1. CsBaSb4 (Pm), neutral B interstitial, 36-atom cell: PBE density of states within about 0.4 eV of the Fermi level 0.342 states/eV per atom
2. PbGeC₂ (P4̄m2), neutral V_{C}, 32-atom cell, from the pure elements: r²SCAN (remark: doubtful: it includes the strain energy of another functional's geometry) formation energy 0.10 eV
3. CrMnTe2 (P4/mmm): LDA net magnetic moment 2.12 μB/atom
4. ZnBeSe₂(1 1 0) (I4̄2d), 9.7 Å film: PBE electron affinity 3.37 eV